orthorhombic CuMnSe₂ (space group Pna2₁) was studied in r²SCAN+rVV10, where its calculated band gap equals 0.00 eV.